First-principles data

Formula, Symmetry, System, Method, Remark, Result
m-ZrO2, -, "H replacing O, 1×10²⁰ defects per cm³ on 3-coordinated O sites, each of charge +1, excluding phonon scattering by free carriers", PBEsol (partly with r2SCAN force constants) + T-matrix and Boltzmann transport, the same calculation in r2SCAN missed its lab check on dopants that give free carriers; the defect's scattering is probably a little low; the host's anharmonic force constants fit less well than usual, mean phonon-defect scattering rate (1.5 THz) 0.58 ns⁻¹; mean phonon-defect scattering rate (2 THz) 1.9 ns⁻¹; mean phonon-defect scattering rate (3 THz) 13 ns⁻¹; mean phonon-defect scattering rate (4 THz) 40 ns⁻¹; mean phonon-defect scattering rate (6 THz) 52 ns⁻¹; mean phonon-defect scattering rate (8 THz) 65 ns⁻¹
c-Si, -, "substitutional Zn complexed with substitutional B, charge 0, spin 1/2, about Cs symmetry, nucleus: Si with 4 Si at 2.36 to 2.37 Å, 3.81 Å from the atom with the most spin, mean of 2 alike, the lower in isotropic coupling's size of 2 such", DD-PBE0 on HSE06 geometries, the ground state is unsure; probably depends on the cell's size; the isotropic part lacks core polarization, isotropic ²⁹Si hyperfine coupling a -5.10 MHz; axial ²⁹Si hyperfine coupling b (A∥ = a + 2b) -2.79 MHz
reaction Ru(PhEt)(chd)* → Ru(PhEt)* + chd* on Ru(0001) precovered with 1.3 PhEt per nm², -, "1.59 nm² cell, PhEt: ethylbenzene, chd: 1,3-cyclohexadiene", harmonic transition-state theory on optB88-vdW//rev-vdW-DF2, "the same calculation in rev-vdW-DF2 missed its lab check on clean surfaces' barriers; the path may rise further; only an estimate, as no saddle converged; may be too fast, as any rise to the separated fragments isn't counted", log10 of the forward rate constant in s⁻¹ (200 °C) 3.1; log10 of the forward rate constant in s⁻¹ (300 °C) 4.6; log10 of the forward rate constant in s⁻¹ (400 °C) 5.8
O vacancy decorated with 2 Cl atoms near the amorphous Al2O3/amorphous InGaZnO4 interface, -, 0.2 Å into the a-InGaZnO4 from interface 1, HISS, one site in one model; a lower structure may be missing; not checked against measurements, "passivation reaction energy (negative if exothermic) exchanging atoms with Cl2 molecules (Fermi level at mid-gap of amorphous InGaZnO4) 0.22 eV; passivation reaction energy (negative if exothermic) from 2 HCl, releasing H2 (Fermi level at mid-gap of amorphous InGaZnO4) 2.26 eV"
clean Cu2O(111), -, "ordered monolayer of the phosphonic acid C10H6F17O3P (R-PO(OH)2 → RPO3H* + H*, R = 1H,1H,2H,2H-perfluorodecyl, H* on a surface anion), areal density 1.61 nm⁻², 1-molecule supercell", rev-vdW-DF2, "this kind of calculation missed its lab check; such changes were mostly too negative; a non-stoichiometric surface may be more stable; protons moved, so the layer isn't quite the equation's product; includes a rearrangement of the surface", "change in work function on coating (the step in the vacuum level, with no band bending) -1.17 eV"
Σ75 (7-51)[11-2] symmetric tilt grain boundary in fcc Au, -, -, r2SCAN, not checked against measurements, work of cleaving the perfect crystal on the boundary's planes 2.19 J/m²
low-density non-crystalline InGaZnO4 (mass density 4.75 g/cm³), -, "O atom (bonded to 2 Ga and 1 Zn; 3.84 Å from the defect) at an O vacancy (charge 0; the missing O was bonded to 1 In, 1 Ga and 1 Zn; nearest metals In at 1.7 Å, Ga at 1.7 Å, Zn at 2.4 Å, Ga at 3.0 Å and Zn at 3.7 Å)", r2SCAN, not checked against measurements; a learned potential made the glass; with the core hole its sign may differ, initial-state O 1s binding-energy shift (relative to its element's mean in the defect-free film) 0.25 eV; initial-state O 1s binding-energy shift (relative to the same atom without the defect) 0.01 eV
α-quartz SiO2, "P3_221, No. 154", "O-site vacancy complexed with P replacing Si, total magnetic moment 0 μB for q = +3 and 1 μB for q = +2, metastable configuration at q = +2", HSE06, it has rearranged away from the named sites; the pair isn't bound at some charges; an unsure charge correction, transition level above valence band (+3/+2) 3.17 eV; transition level below conduction band (+3/+2) 4.65 eV
reaction Ni(dmap)* + H* → Ni* + Hdmap* on Ni(111), -, "Hdmap: 1-dimethylamino-2-propanol, dmap: 1-dimethylamino-2-propoxide", rev-vdW-DF2, this method puts whole depositions too far uphill, reaction energy (each species adsorbed separately) 1.15 eV
Sn at the Σ3 (112)[1-10] symmetric tilt grain boundary (coherent twin) in bcc Mo, -, "substituting for Mo, 1.37 solute atoms per nm²", LAK + Landauer transport, the same calculation in r2SCAN missed its lab check on pure metals' clean boundaries; may not be converged, specific resistance added to the clean boundary's 0.201 fΩ m²; specific resistance 0.877 fΩ m²; mean electron reflection probability 50.3 %; Landauer conductance per area 0.5730 ×10¹⁵ S/m²
a-Si3N4 with 4.3 NH2/nm² and 4.3 NH/nm², -, "reaction N-H* + PH2(tBu) → N-PH(tBu)* + H2 (PH2(tBu) = (tert-butyl)phosphine), lateral cell area: 1.16 nm²", r2SCAN+rVV10, one patch of a glass that a learned potential made; the slab has a lower form, H-H distance at the transition state (a bond that the reaction forms) 1.60 Å; P-N distance at the transition state (a bond that the reaction forms) 1.83 Å; N-H distance at the transition state (a bond that the reaction breaks) 1.05 Å; P-H distance at the transition state (a bond that the reaction breaks) 2.15 Å; lower bound on the transition state's imaginary frequency 287 cm-1
gas-phase reaction CoCp(CO)2 + HF → CoF(CO)2 + CpH, -, -, CCSD(T)//PBE0-D3(BJ), not checked against measurements; a ground state's spin is unsure; a large T1 diagnostic, reaction enthalpy at 298 K 183.5 kJ/mol
"cleavage of hydrogen from surface-bound SiHF3, with SiF3 and H both staying adsorbed, on C54-TiSi2(111) terminated by silicon", -, -, optB88-vdW//rev-vdW-DF2, the same calculation in rev-vdW-DF2 missed its lab check; DFT didn't follow the whole path, energy of the transition state relative to the gas-phase reactant 0.06 eV
interstitial Cl in amorphous Ga-Zn oxide (Ga:Zn = 1:2), -, "at a site where it rests at charge -1 as a chloride ion, with Cl bonded to Zn at 2.41 Å, Zn at 2.42 Å, Zn at 2.47 Å, Fermi level at the conduction band minimum, against ½Cl2", r2SCAN, a learned potential made the glass; not checked against measurements; one site in one model, formation energy (charge -1) -1.83 eV
"Pca2₁ ZrO2 with 6.25% La on cation sites, compensated by vacancies on 1.56% of O sites", -, "stress-free, single Zr30La2O63 special quasirandom structure, lowest-barrier path found without constraints for polarization reversal in 32 formula units", LDA, not checked against measurements, switching barrier 25.3 meV per formula unit
molecular O2 interstitial defect in amorphous InZnO (In/Zn = 2/1), -, mean over near-void sites, HSE06 (relaxed in HSE06), "a learned potential made the glass; not checked against measurements, and a related check on crystals missed", effective correlation energy U 0.38 eV
clean Si(001)-2×1 at an in-plane strain of −3.0%, -, "reaction Al (second layer) + Si (top layer) → Al (top layer) + Si (second layer) (direct exchange between the top two layers; the two bonded atoms swap places directly, with no adatom or vacancy to help), 2.22 nm² slab cell", rev-vdW-DF2//r2SCAN+rVV10, not checked against measurements; its electronic state is in doubt; the reference surface relaxed to a lower form, activation barrier 0.90 eV; reverse barrier (from an intermediate) 1.44 eV
amorphous HfO2 with 6.7 OH per nm², -, "reaction O-H* + HfI4 → O-HfI3* + HI at a full inhibitor layer of trimethoxy(propyl)silane (bound by Si(nPr)(OMe)3 + H* → SiC5H13O2* + CH4O; 2.5 per nm²), less one molecule per cell,, 1.19 nm² cell, gas at 10 Pa", transition-state theory on optB88-vdW//r2SCAN+rVV10, "not checked against measurements; from a constrained structure, not a true saddle; one patch of a glass that a learned potential made; the constraint may raise the top; the true top may be higher; with estimated vibrations", "log10 of the net rate per site in s⁻¹, ignoring competing reactions (150 °C) 0.5; log10 of the net rate per site in s⁻¹, ignoring competing reactions (250 °C) 2.6; log10 of the net rate per site in s⁻¹, ignoring competing reactions (350 °C) 2.1"
O vacancy near where Al2O3 meets the (0001) face of 4H-SiC, -, "0.8 Å into the amorphous Al2O3 from interface 1, the Si face, (0001), of 4H-SiC against Al2O3, at a site bonded to 1 Al + 1 Si, Fermi level at the VBM of 4H-SiC, against O2 molecules", HISS, one site in one model; a lower structure may be missing; not checked against measurements, formation energy (charge +2) 2.83 eV
gaseous Ga(SiH3)⁺, -, "doublet, cation of: (silyl)gallium", ωB97X-D3(BJ), -, Ga-Si distance 2.622 Å
amorphous 1:3:6 indium-gallium-zinc oxide, -, "Ga atom (neighbours O at 1.89, 1.90, 1.92 and 1.92 Å; nearest metal Zn at 2.88 Å; 1.65 Å from the defect) at an O vacancy (charge +1; the missing O was bonded to 1 In, 2 Ga and 1 Zn; nearest metals Ga at 1.7 Å, Zn at 1.9 Å, In at 2.5 Å, Ga at 2.7 Å and Ga at 3.0 Å)", LAK on r2SCAN geometries, not checked against measurements; a learned potential made the glass; it may ionize in a larger cell; the isotropic part lacks core polarization; this form is never the stable one in HSE06, isotropic ⁶⁹Ga hyperfine coupling 432 MHz; principal ⁶⁹Ga hyperfine value (smallest in size) 414 MHz; principal ⁶⁹Ga hyperfine value (middle in size) 415 MHz; principal ⁶⁹Ga hyperfine value (largest in size) 467 MHz
a-Al2O3 slab with 7.2 surface OH per nm², -, "reaction O-H* + RuCpEt(CO)2 → O-Ru(C5H5)(CO)2* + C2H6 (RuCpEt(CO)2 = dicarbonyl(cyclopentadienyl)(ethyl)ruthenium), lateral cell area: 1.11 nm²", r2SCAN+rVV10, this method missed its lab check on barriers; includes a surface proton's move; one patch of a glass that a learned potential made; the saddle may be that of another motion; the slab has a lower form, activation barrier (from the adsorbed state) 1.78 eV
hcp Ru(0001) / B20 PtAl(001) junction, -, "stacking from bottom to top, 15:4 coincidence cell, strain ≤ 1%, close-packed rows rotated by 7° from one crystal to the next", PBEsol, the same calculation in r2SCAN missed its lab check; an idealized interface, work of adhesion (between the lower Ru and the upper PtAl) 3.24 J/m²
amorphous 5:1:3 indium-gallium-zinc oxide, -, metal with a share of the trapped electrons at an O vacancy (charge 0), LAK ΔSCF on r2SCAN geometries, not checked against measurements; a learned potential made the glass; some sites may ionize in a larger cell; some sites aren't minima in HSE06, "core-level In 3d binding-energy shift (relative to its element's mean in the defect-free film, mean over 16 sites where that is In) -0.29 eV; core-level In 3d binding-energy shift (relative to its element's mean in the defect-free film, lowest of 16 sites where that is In) -0.74 eV; core-level In 3d binding-energy shift (relative to its element's mean in the defect-free film, highest of 16 sites where that is In) 0.16 eV; scatter (1σ) of the core-level In 3d binding-energy shift (over 16 sites where that is In) 0.27 eV; core-level In 3d binding-energy shift (relative to its element's mean in the defect-free film, mean over the 4 sites where it's bonded to 3 O) -0.10 eV; core-level In 3d binding-energy shift (relative to its element's mean in the defect-free film, mean over the 6 sites where it's bonded to 4 O) -0.29 eV"
a (001) superlattice of rutile TiO2 and SnO2, -, "5 and 1 cation planes in turn, stress-free", LDA, not checked against measurements; the rutile cell can't hold a distortion that may lower it, energy relative to 0.833 rutile TiO2 + 0.167 rutile SnO2 53.0 meV per formula unit
"SiFI* -> SiI* + F* on RhSi(011) with the MnP structure, Si-terminated, in the b < a < c setting", -, -, optB88-vdW//rev-vdW-DF2, not checked against measurements, reaction energy (each species adsorbed separately) 0.06 eV
4H-SiC, -, "Sr replacing C, 2a site, CN = 4 (Si), d_avg = 1.89 Å", DD-RSH-CAM, -, "distance from the Sr atom to its nearest neighbour, Si (charge +2) 2.53 Å; displacement of the Sr atom from the lattice site (charge +2) 0.93 Å; distance from the Sr atom to its nearest neighbour, Si (charge +1) 2.52 Å; displacement of the Sr atom from the lattice site (charge +1) 0.90 Å; distance from the Sr atom to its nearest neighbour, C (charge -1) 2.51 Å; displacement of the Sr atom from the lattice site (charge -1) 0.89 Å"
amorphous gallium zinc oxide with an atomic Ga:Zn ratio of 1:1, -, "Zn atom (neighbours O at 1.88, 1.90, 2.05 and 2.23 Å; nearest metal Zn at 3.01 Å; 3.4 Å from the defect) at an O vacancy holding one H (charge 0; as H on metal; the missing O was bonded to 2 Ga and 1 Zn; nearest metals Zn at 1.8 Å, Ga at 1.9 Å, Zn at 2.5 Å, Ga at 2.8 Å and Ga at 3.3 Å)", r2SCAN, not checked against measurements; a learned potential made the glass; the isotropic part lacks core polarization; this form is never the stable one in HSE06, isotropic ⁶⁷Zn hyperfine coupling 10.9 MHz; principal ⁶⁷Zn hyperfine value (smallest in size) 10.1 MHz; principal ⁶⁷Zn hyperfine value (middle in size) 10.6 MHz; principal ⁶⁷Zn hyperfine value (largest in size) 11.9 MHz
periclase (MgO), -, "O-site vacancy complexed with B replacing Mg, most favourable atomic arrangement for each defect charge", HSE06, the supercell may bias an open shell's anisotropy; not checked against measurements, transition level above the valence band top at a hydrostatic volume change of -1.5% (+2/+1) 3.821 eV; transition level above the valence band top at a hydrostatic volume change of +1.5% (+2/+1) 3.897 eV; transition level above the valence band top at -2% biaxial strain in the (001) plane in the most favourable orientation (+2/+1) 3.768 eV; transition level above the valence band top at +2% biaxial strain in the (001) plane in the most favourable orientation (+2/+1) 3.960 eV; transition level above the valence band top at -1% strain under uniaxial stress along [110] in the most favourable orientation (+2/+1) 3.806 eV; transition level above the valence band top at +1% strain under uniaxial stress along [110] in the most favourable orientation (+2/+1) 3.840 eV
Cu (single atom) / free-standing pristine 1L 1H-WSe2, -, -, rev-vdW-DF2 on r2SCAN+rVV10 geometries, not checked against measurements, barrier to pass through the sheet from where it lands 2.35 eV
crystalline silicon (Fd-3m) with 9.2×10²⁰ cm⁻³ of gallium impurities occupying 1.85% of the lattice sites, -, "periodically repeated neutral dopants, lattice constants fixed at the undoped r2SCAN values, no SOC", LAK on r2SCAN geometries, not checked against measurements, Fermi level below the valence band edge (undoped host with as many holes in rigid bands) 0.283 eV; density of states at the Fermi level (undoped host with as many holes in rigid bands) 5.2e+21 per eV per cm³
amorphous indium zinc oxide with an atomic In:Zn ratio of 1:2, -, "In atom (bonded to 6 O; 3.66 Å from the defect) at an O vacancy (charge 0; the missing O was bonded to 2 In and 2 Zn; nearest metals Zn at 1.7 Å, In at 1.8 Å, In at 2.1 Å, Zn at 2.9 Å and Zn at 3.5 Å)", LAK on r2SCAN geometries, "such values missed their lab check, which had only other elements; a learned potential made the glass; it may ionize in a larger cell", quadrupole coupling C_Q of ¹¹⁵In 271 MHz